Simulation summary

TaW4 in I4/m, tetragonal
functional: r2SCAN+SOC
formation energy: -0.1 eV/atom

ZrNbAlC in P6_3mc, hexagonal
functional: MACE-MPA-0 (machine-learned potential)
remark: without LO-TO splitting
highest zone-center phonon: 509 cm-1

Sr3GaPO3 in P6_3/mmc, hexagonal
functional: r2SCAN+D4
remark: without LO-TO splitting
highest zone-center phonon: 818 cm-1

Ni3PdTl8 in Pm-3m, cubic
functional: hybrid DFT (HSE06)
volume: 22 Å³/atom

Cd7S6Se in R3m, rhombohedral
functional: PET-OMAD-S+D3(BJ) (machine-learned potential)
bulk modulus: 63 GPa

VZr2S3Se3 in P3m1, trigonal
functional: TASK
density of states within about 0.2 eV of the Fermi level: 0.295 states/eV per atom
spin polarisation near the Fermi level: 91.93 %
largest spin moment on one atom: 1.768 μB

SrPdCuGe2 in I-4m2, tetragonal
functional: DFT (r2SCAN)
formation energy: -0.6 eV/atom

Hf2TiS4Se2 in Cm, monoclinic
functional: r2SCAN+rVV10
formation energy: -1.7 eV/atom